First-principles data

| crystal | system | method | remark | result |
|---|---|---|---|---|
| slab model of the orthorhombic Pca21 HfO2 (101) surface (free-standing, 8 cation layers) | c-axis polarization, 1 HCl added to each side of the slab, in-plane cell area 36 Å² | r2SCAN+rVV10 | the same calculation in HSE06 missed its lab check; it may have no barrier to the lower form; sensitive to the arrangement of H; only metastable; the k-mesh can miss a band edge | depth of the bulk valence band maximum below the vacuum level of the positive polar face 7.04 eV; ionisation energy I from bulk Ev at the surface with negative bound charge 9.34 eV |
| unsupported 5-cation-layer Hf0.5Zr0.5O2 (101) slab cleaved from the tetragonal P42/nmc phase | Miller indices referred to a 3.6 × 3.6 × 5.2 Å cell, alternating Hf and Zr planes, 4 O adsorbed as peroxide per 45 Å² cell on each surface | r2SCAN+rVV10 | the same calculation in HSE06 missed its lab check; it may have no barrier to the lower form; only metastable; the k-mesh can miss a band edge | bulk-referenced IP of the surface with the higher vacuum energy 8.28 eV; depth of the bulk valence band maximum below the lower of the two surface vacuum levels 7.82 eV |
| slab model of the orthorhombic Pca21 ZrO2 (010) surface (free-standing, 6 cation layers) | ε_biaxial = -3%, bare slab, polar axis ∥ [001] | one-shot HSE06 on r2SCAN+rVV10 orbitals and geometries | this method missed its lab check; the k-mesh can miss a band edge | bulk-referenced IP of the surface with the higher vacuum energy 8.74 eV; depth of the bulk valence band maximum below the lower of the two surface vacuum levels 8.71 eV |